{"compound": "PbVO3", "space_group": "P4mm", "system": "(100) surface", "method": "DFT (r2SCAN)", "surface energy [J/m²]": 0.78}
{"compound": "(11-1)-oriented monoclinic AlOsRu6Ti6 surface", "space_group": "C2/m", "method": "DFT (r2SCAN)", "surface energy [J/m²]": 3.12}
{"compound": "Ba3Sn2(BO3)3Br", "space_group": "C2221", "system": "(110) surface", "method": "r²SCAN+rVV10", "semilocal ionisation energy [eV]": 5.48, "semilocal electron affinity [eV]": 2.42}
{"compound": "Cd3ZnO4", "space_group": "Pmn21", "method": "the study of doping limits (r²SCAN, against HSE06's band edges)", "n-type doping limit below the conduction-band bottom [eV]": -2.29, "p-type doping limit above the valence-band top [eV]": 0.36}
{"compound": "cubic Rh2CdS4", "space_group": "Fd-3m", "method": "r²SCAN+rVV10", "density [g/cm³]": 5.65, "energy above competing phases [meV/atom]": 4, "cohesive energy [eV/atom]": 4.29}
{"compound": "monoclinic ZrTe2O6", "space_group": "P21/c", "method": "DFT (r2SCAN)", "formation energy [eV per atom]": -1.93}
{"compound": "tetragonal TaGa4Zn8Sb3N16", "space_group": "P-4", "method": "DFT (r2SCAN)", "density [g/cm³]": 6.57, "cohesive energy [eV/atom]": 3.87}
{"compound": "monoclinic HfB2O5", "space_group": "P21/c", "method": "DD-r²SCANH with spin-orbit coupling", "calculated band gap [eV]": 7.53}
{"compound": "SbAsOSeS", "space_group": "P21/c", "method": "r²SCAN+D4", "bulk modulus [GPa]": 17}
{"compound": "Co8Ga", "space_group": "I4/mmm", "method": "DFT (r2SCAN)", "net magnetic moment [μB per atom]": 1.55}
{"compound": "(0001)-oriented rhombohedral Pt2Te3 surface", "space_group": "R-3m", "method": "rev-vdW-DF2", "work function [eV]": 4.75}
{"compound": "rhombohedral Mo4K3O12", "space_group": "R-3", "method": "r²SCAN+U", "density [g/cm³]": 3.39, "energy above competing phases [meV/atom]": 19}
{"compound": "InNb4Te4Se4", "space_group": "R3m", "method": "r²SCAN+rVV10", "density-of-states mass of the electrons [mₑ]": 5.90, "density-of-states mass of the holes [mₑ]": 7.08, "electrons' least distance to the next band, among the states near their edge [eV]": 0.07, "electron mass in the lightest direction [mₑ]": 5.10, "electron mass in the heaviest direction [mₑ]": 6.29, "distance from the electrons' edge to the other spin's [eV]": 0.07}
{"compound": "orthorhombic Fe2NiO4", "space_group": "Imma", "method": "hybrid DFT (HSE06)", "calculated band gap [eV]": 2.31}
{"compound": "trigonal W12Po2Se11S11", "space_group": "P3", "method": "r²SCAN+D4", "shear modulus [GPa]": 35, "Young's modulus [GPa]": 85}
{"compound": "(001)-oriented monoclinic Ag3SbSe2S2 surface", "space_group": "C2", "method": "r²SCAN+rVV10", "surface energy [J/m²]": 0.39}